Calculated properties

When AgAu₅ (Cmmm, orthorhombic) (under uniaxial strain of -0.5% in the [010] direction) is calculated with PET-OMAD-S (machine-learned potential), the volume is 16.9 Å^3/atom.
We ran DFT-r2SCAN on Ge₅La (Immm, orthorhombic) (+1.5% biaxial strain parallel to (100)) and found that its volume is 21.6 Å^3/atom.
We ran PBEsol+U on B₂CoO₄ (C2/c, monoclinic) (remark: not the ground state) and found that its volume is 7.6 Å^3/atom.
We ran DFT-PBEsol on Ca2N2F (C2/c) and found that its volume is 14.5 Å^3/atom.
We ran DFT-PBEsol on MnCo3Ga4 (P4/mmm) (+2% uniaxial strain along [001]) and found that its volume is 11.8 Å^3/atom.
When Ca₂H₂Se (P3̄m1, trigonal) is calculated with DFT (LDA), the volume is 17.4 Å^3/atom.
When CLiSc (F4̄3m, cubic) is calculated with PET-OMat-S (machine-learned potential), the volume is 12.5 Å^3/atom.
When Cs₃F₂H₄Na₃ (Amm2, orthorhombic) is calculated with r²SCAN+D3(BJ)-ATM, the volume is 22.6 Å^3/atom.